When Ni at the Σ9 (114)[1-10] symmetric tilt grain boundary in bcc Mo (substituting for Mo 1.3 Å from the boundary plane, one solute atom per 0.84 nm²) is calculated with r2SCAN (remark: this method missed its lab check), the segregation energy from a substitutional site in bulk Mo (negative if bound) is -0.93 eV. When tungsten at the coincidence-lattice interface between the (110) face of Mo and the (001) face of TiN (area per solute 0.84 nm², supercell with 12:10 surface cells, rotation angle 26.2°, in-plane strains in TiN of -1.9% and -4.1%) is calculated with r2SCAN (remark: not checked against measurements; an idealized interface, with no sites tried inside the TiN), the segregation energy from a substitutional site in bulk Mo (negative if bound) (most stable site) is 0.03 eV.